VAsO4 [Cmcm]
functional: HSE
calculated smallest valence-to-conduction band separation at the same k-point: 3.17 eV
density: 4.52 g/cm^3
formation energy ΔE_cp relative to the most competing phases: -8 meV atom⁻¹

orthorhombic Ga4ZnBe3As4Te4 [P2221]
functional: G0W0 with spin-orbit coupling
calculated E_g: 2.2 eV

rhombohedral ZnRe6Mo2W3Hf6 [R-3m]
functional: r²SCAN
density: 15.91 g/cm^3
cohesive energy: 6.97 eV atom⁻¹
total DOS at the Fermi energy: 0.45 per eV per atom

rhombohedral Ti4NiMg3O12 [R-3]
functional: r²SCAN
density: 4.20 g/cm^3
formation energy ΔE_cp relative to the most competing phases: 0 meV atom⁻¹
cohesive energy: 6.18 eV atom⁻¹

monoclinic AgPtO5As [C2/c]
functional: r2SCANh
ΔH_f: -0.8 eV atom⁻¹

triclinic FeSc2 [P-1]
functional: r²SCAN
density: 4.07 g/cm^3
formation energy ΔE_cp relative to the most competing phases: 110 meV atom⁻¹
cohesive energy: 4.21 eV atom⁻¹
total DOS at the Fermi energy: 0.66 per eV per atom

orthorhombic Al3MoZr2 [Cmcm]
functional: r²SCAN
bulk modulus B: 139 GPa

hexagonal NaZr4C2N8 [P-6m2]
functional: r²SCAN
cell volume per atom: 13 Å³/atom

monoclinic Ga5Os2Si [C2/m], (201) surface plane
functional: r²SCAN
specific surface energy: 1.1 J/m2

cubic WInO3 [Pm-3m]
functional: r²SCAN
ΔH_f: -1.7 eV atom⁻¹

cubic AlBeNi2 [Fm-3m]
functional: r²SCAN
total magnetic moment per atom: 0.0 μ_B/atom

orthorhombic Au5Ti4C3 [Pmmn]
functional: r²SCAN
total magnetic moment per atom: 0.0 μ_B/atom

Sr7FeTa4V4O24 [P1]
functional: r2SCAN+U
largest atomic magnetic moment: 3.37 μB
saturation magnetization: 0.00 T
energy of the lowest non-ferromagnetic order relative to the ferromagnetic state: -17 meV per magnetic atom

YSc2PbN [P4/mmm]
functional: r²SCAN
remark: the magnetic order is undecided
energy of the lowest non-ferromagnetic order relative to the ferromagnetic state: 1 meV per magnetic atom

cubic Pd27OsMn4 [Pm-3m]
functional: r²SCAN
remark: the magnetic order is undecided
total magnetic moment per atom: 0.0 μ_B/atom

trigonal Al4Si13C15PN3 [P3]
functional: HSE
calculated E_g: 2.6 eV

tetragonal TaTiCN [P4/mmm]
functional: r²SCAN
ΔH_f: -1.3 eV atom⁻¹

Mn2FeGa2Al [P4/nmm]
functional: r²SCAN
remark: the magnetic order is undecided
largest atomic magnetic moment: 3.41 μB
saturation magnetization: 0.00 T
spin polarization ratio at the Fermi energy (absolute value): 0.00 %
energy of the lowest non-ferromagnetic order relative to the ferromagnetic state: -36 meV per magnetic atom

monoclinic TaHfLuN4 [P21], (010) surface plane
functional: r²SCAN
specific surface energy: 1.7 J/m2

rhombohedral Zn3Li4S5 [R3m], substitutional P impurity at the S site (P_S)
functional: r²SCAN
room-temperature spectral width of the acceptor emission: 0.46 eV

K3Pd8Hg [R3m], (11-20) surface
functional: r²SCAN
specific surface energy: 0.9 J/m2

tetragonal Pd4LaTe2 [P42/mnm]
functional: r²SCAN
average surface energy γ_avg of the Wulff particle: 0.79 J/m2
fraction of the Wulff shape covered by the predominant {hkl} family: 54 %
flatness of the Wulff construction: 1
elongation ratio of the Wulff shape: 1.05
Wulff shape sphericity Ψ: 0.95
energy of formation for a particle 5 nanometres in size: -0.681 eV atom⁻¹

ZrWTeO8 [P2]
functional: HSE
calculated smallest valence-to-conduction band separation at the same k-point: 3.81 eV
calculated electronic band gap E_g with SOC included: 3.56 eV

trigonal Rh2Ru9CrLa3As36 [P-3]
functional: r²SCAN
density: 7.56 g/cm^3
formation energy ΔE_cp relative to the most competing phases: 1 meV atom⁻¹
cohesive energy: 4.23 eV atom⁻¹
total DOS at the Fermi energy: 0.04 per eV per atom